Computed values

the gas-phase dissociation IrCl3(NH2)⁻ → IrCl2(NH2) + Cl⁻ | ωB97M-V//ωB97X-D3(BJ) (remark: not checked against measurements; a ground state's spin is unsure) | 0 K dissociation energy 2.72 eV
the gas-phase dissociation PbH3⁻ → PbH2⁻ + H | ωB97M-V//ωB97X-D3(BJ) (remark: not checked against measurements) | 0 K dissociation energy 2.53 eV
the gas-phase dissociation SiCl2⁻ → SiCl⁻ + Cl | ωB97M-V//ωB97X-D3(BJ) (remark: not checked against measurements) | 0 K dissociation energy 4.51 eV
dissociation of gas-phase SeO⁺ into Se⁺ and O | ωB97M-V//ωB97X-D3(BJ) (remark: not checked against measurements) | 0 K dissociation energy 4.00 eV
the gas-phase dissociation ZrCpH⁺ → ZrH⁺ + Cp | ωB97M-V//ωB97X-D3(BJ) (remark: not checked against measurements; unsure, as CCSD(T) disagrees) | 0 K dissociation energy 5.21 eV
gas-phase dissociation [(TaCl5)2]⁻ → TaCl5⁻ + TaCl5 | ωB97M-V//ωB97X-D3(BJ) (remark: not checked against measurements) | 0 K dissociation energy 1.32 eV
the gas-phase dissociation CrO2Cl(NH2)⁺ → CrO2(NH2)⁺ + Cl | ωB97M-V//ωB97X-D3(BJ) (remark: not checked against measurements; the double hybrid and the other functionals disagree) | 0 K dissociation energy 2.30 eV
cleavage of free CF2BrCF2Br⁺ into CF2BrCFBr and F with the charge retained on the F fragment, parent molecule: 1,2-dibromotetrafluoroethane | ωB97M-V//ωB97X-D3(BJ) (remark: not checked against measurements) | 0 K dissociation energy 11.81 eV
gas-phase dissociation HNsBu2⁺ → CH3CH2CH(CH3)NHC(CH3)CH2CH3⁺ + H, parent molecule: di-sec-butylamine | ωB97M-V//ωB97X-D3(BJ) (remark: not checked against measurements) | 0 K dissociation energy 0.80 eV
gas-phase dissociation ClNO2⁺ (in loosely held pieces) → NO2⁺ + Cl | ωB97M-V//ωB97X-D3(BJ) (remark: not checked against measurements) | 0 K dissociation energy 0.24 eV
Br⁻ + OsBr dissociation channel of isolated OsBr2⁻ | ωB97M-V//ωB97X-D3(BJ) (remark: not checked against measurements; includes a large, rough spin-orbit shift) | 0 K dissociation energy 3.12 eV
gas-phase dissociation TaEtCl2⁺ (rearranged) → TaEtCl + Cl⁺ | ωB97M-V//ωB97X-D3(BJ) (remark: not checked against measurements; a ground state's spin is unsure) | 0 K dissociation energy 10.99 eV
gas-phase dissociation RhCp(C2H4)2⁻ → Rh(C2H4)2 + Cp⁻ | ωB97M-V//ωB97X-D3(BJ) (remark: not checked against measurements; the ion is at best metastable) | 0 K dissociation energy 1.44 eV
Cl⁻ + TiI dissociation channel of isolated TiClI⁻ | ωB97M-V//ωB97X-D3(BJ) (remark: not checked against measurements; a ground state's spin is unsure) | 0 K dissociation energy 2.87 eV
gas-phase dissociation Ge(OEt)3⁺ → Ge(OEt)2⁺ (rearranged) + OEt | ωB97M-V//ωB97X-D3(BJ) (remark: not checked against measurements; a structure keeps a stray imaginary mode) | 0 K dissociation energy 3.18 eV
the gas-phase dissociation [(GaF3)2]⁺ → GaF3⁺ + GaF3 | ωB97M-V//ωB97X-D3(BJ) (remark: not checked against measurements) | 0 K dissociation energy 2.43 eV